{"compound": "LiBPbO4", "space_group": "I-4", "method": "mBJ", "mean electron mass [electron masses]": 0.86}
{"compound": "2H-silicon carbide", "system": "+1.5% shear strain between [1-100] and [0001]", "expt.": "unstrained SiC (α, wurtzite, P63mc): electron mass 0.6 m_e", "method": "BLYP", "mean electron mass [electron masses]": 0.39}
{"compound": "Ca2BiTaO6", "space_group": "#87", "system": "at 8 GPa", "method": "DFT-LDA", "mean electron mass [electron masses]": 0.71}
{"compound": "ordered GaP0.4As0.6", "space_group": "#160", "system": "+1.5% uniaxial strain along [11-20]", "method": "DFT (PBEsol)", "mean electron mass [electron masses]": 0.06}
{"compound": "InGa3Al2N6", "space_group": "#8", "system": "+2% biaxial strain in the (001) plane", "method": "r2SCAN meta-GGA", "mean electron mass [electron masses]": 0.20}
{"compound": "HfSn3O8", "space_group": "Pmmm", "system": "at 1.5 GPa", "method": "r2SCAN meta-GGA", "mean electron mass [electron masses]": 0.22}
{"compound": "Mg2TiGeO6", "space_group": "R3", "system": "+1.2% biaxial strain in the (0001) plane", "method": "DFT (PBEsol)", "mean electron mass [electron masses]": 1.32}
{"compound": "AgScSSe", "space_group": "#9", "method": "mBJ", "mean electron mass [electron masses]": 1.15}
{"compound": "GaBP2", "space_group": "#156", "system": "-0.8% biaxial strain in the (0001) plane", "method": "GLLB-SC", "mean electron mass [electron masses]": 0.31}
{"compound": "Al3B5N8", "space_group": "#25", "system": "at 2 GPa", "method": "rev-vdW-DF2", "mean electron mass [electron masses]": 0.74}
{"compound": "SrPbZr2O6", "space_group": "#121", "method": "DFT (PBE)", "mean electron mass [electron masses]": 0.48}
{"compound": "ordered Sn0.25Ge0.25Si0.5O2", "space_group": "#1", "system": "-0.5% biaxial strain in the (001) plane", "method": "DFT (PBE)", "mean electron mass [electron masses]": 0.66}
{"compound": "CaMg2Sb2", "space_group": "#164", "system": "+2.4% uniaxial strain along [1-100], other dimensions held", "method": "DFT (PBE)", "mean electron mass [electron masses]": 0.30}
{"compound": "ordered Sn0.5Ge0.5Se0.5Te0.5", "space_group": "#31", "method": "rev-vdW-DF2", "remark": "doubtful: the gap is so narrow that the bands may be inverted", "mean electron mass [electron masses]": 0.23}
{"compound": "matlockite (PbFCl)", "system": "-1.5% biaxial strain in the (001) plane", "method": "RPBE", "mean electron mass [electron masses]": 0.48}
{"compound": "rutile hafnium dioxide", "space_group": "#136", "system": "-0.8% biaxial strain in the (001) plane", "method": "DFT-LDA", "mean electron mass [electron masses]": 0.74}